At the r2SCAN level, monoclinic Hf₂VPtSi₄ (Pm, No. 6) (+2% [100] uniaxial strain, lateral dimensions fixed) shows a density of states within about 0.2 eV of the Fermi level of 0.497 states/eV per atom, an energy relative to the unstrained cell of 5.256 meV/atom and a uniaxial stress, positive in tension of 5.180 GPa.
According to LDA, alpha-tantalum hemicarbide (at a pressure of 15 GPa) has a density of states within about 0.2 eV of the Fermi level of 0.238 states/eV per atom.
At the SCAN level, tetragonal dihafnium nitride (P4₂/mnm, No. 136) (at a pressure of 8 GPa) shows a density of states within about 0.2 eV of the Fermi level of 0.400 states/eV per atom.
According to PBE, monoclinic Ag₃Cu₃Sn₂ (Pm, No. 6) has a density of states within about 0.2 eV of the Fermi level of 0.254 states/eV per atom.
In experiments on Ta (Im-3m), the plasma energy is 6.2 eV. At the r²SCAN+rVV10 level, Ta (Im-3m) shows a density of states within about 0.2 eV of the Fermi level of 1.246 states/eV per atom, a mean Fermi velocity of 6.221 10⁵ m/s, a Drude plasma energy (mean over directions) of 8.901 eV and a resistivity times mean free path, ρλ (mean over directions) of 4.311 10⁻¹⁶ Ω m².
At the PBE level, cubic yttrium phosphide (Fm-3m, No. 225) shows a density of states within about 0.2 eV of the Fermi level of 0.106 states/eV per atom, a shear modulus (Hill average) of 59.17 GPa, a Young's modulus (Hill average) of 144.3 GPa, an elastic constant C11 of 199.9 GPa, an elastic constant C12 of 28.81 GPa and an elastic constant C44 of 46.05 GPa.
According to revPBE, WMoIrPt (Pmm2) (+2% uniaxial strain along [001]) has a density of states within about 0.2 eV of the Fermi level of 0.515 states/eV per atom and a mean Fermi velocity of 5.278 10⁵ m/s.
According to r2SCAN, ZrVC2 (C2/m) (+1.6% uniaxial strain along [100], other dimensions held) has a density of states within about 0.2 eV of the Fermi level of 0.444 states/eV per atom, an energy relative to the unstrained cell of 4.036 meV/atom and a uniaxial stress, positive in tension of 7.306 GPa.
At the r2SCAN level, trigonal MoSnS₃Se (P3m1, No. 156) (at the lattice parameters of VSnS₃Se) (remark: doubtful) shows a density of states within about 0.2 eV of the Fermi level of 0.174 states/eV per atom.
According to PBEsol, hexagonal TaNbCN (P6₃mc, No. 186) (under biaxial strain of +1.6% in the (0001) plane, other dimensions fixed) has a density of states within about 0.2 eV of the Fermi level of 0.306 states/eV per atom, an energy relative to the unstrained cell of 11.87 meV/atom and a mean in-plane stress, positive in tension of 10.67 GPa.
According to MS2, HfSc (Cmmm) has a density of states within about 0.2 eV of the Fermi level of 1.872 states/eV per atom.
According to PBE+D3(BJ), trigonal AuInSSe (P3m1, No. 156) has a density of states within about 0.2 eV of the Fermi level of 0.159 states/eV per atom and a mean Fermi velocity of 3.028 10⁵ m/s.